Computed values

| Formula | Symmetry | Method | Remark | FrSrF$_{3}$–FrBaF$_{3}$ mixing energy (Pm-3m endmembers as reference) [meV per atom] |
|---|---|---|---|---|
| Fr2BaSrF6 | Fm-3m | LAK | doubtful: it includes the strain energy of another functional's geometry | -2.235 |